SrPbS2 (space group R-3m); vdW-DF2; theoretical lowest direct bandgap: 1.783 eV
VHf₂N₃ (space group Immm); PET-OMat-S (machine-learned potential); bulk modulus K: 249 GPa